Simulation summary

| Compound | Symmetry | Case | Functional | Remark | Volume [Å3/atom] |
|---|---|---|---|---|---|
| Ba2OsBiO6 | R-3 | at 3 GPa | r2SCAN+rVV10 | not the ground state | 14.9 |
| Ba2MgP2 | Cmc21 | - | GGA-PBEsol | - | 29.4 |
| Rh3P3I5Br | P31m | - | rVV10 | - | 26.0 |
| LuN6Sc5 | P-3m1, No. 164 | - | HSE12s+SOC | - | 11.6 |
| AsHg3In3P2Se3 | Cm, No. 8 | - | r²SCAN | - | 27.9 |
| Pb4SSnTe4 | R-3m, No. 166 | -1% (10-10) biaxial strain | r²SCAN | - | 32.2 |
| AgAl2CuS4 | I-42m, No. 121 | - | PET-OMAD-S (machine-learned potential) | - | 19.3 |
| CoI6Pb2 | C2/m, No. 12 | - | r2SCAN+rVV10 | - | 39.2 |